We ran GGA-PBEsol on CoAgCu4 (Pm) and found that its net magnetic moment μ is 0.22 μB per atom. When AlRuO3 (Pm-3m) is calculated with HSE (remark: not the ground state; doubtful), the net magnetic moment μ is 1.00 μB per atom.